Simulation summary

Aniline adsorbed on bare Ru(0001) (1.01 nm² cell) was studied in r2SCAN+rVV10, where its shortest carbon–ruthenium distance, from the molecule to the surface equals 2.15 Å, its shortest nitrogen–ruthenium distance, from the molecule to the surface equals 2.21 Å, its largest adsorption-induced C–C bond stretch in the molecule equals 4 % and its Q_Bader(adsorbate) equals -0.29 e.

An In atom (neighbours O at 2.08, 2.22, 2.29, 2.38 and 2.39 Å; H at 1.79 Å; nearest metal Ga at 3.02 Å; 1.79 Å from the defect) at interstitial H (charge -1; as H on metal; nearest metals In at 1.8 Å, Ga at 2.1 Å, Ga at 2.6 Å, Ga at 2.8 Å and Ga at 2.8 Å) in amorphous InGaZnO4 (cooled at 3 K/ps) was studied in r2SCAN ΔSCF (remark: not checked against measurements; a learned potential made the glass; usually not the lowest form at this charge; includes a lasting rearrangement of the glass; without the cell's charged background, about 0.2 eV higher per unit of positive charge), where its core-electron binding energy shift ΔCEBE of In 3d from the In mean in the defect-free film equals 0.04 eV.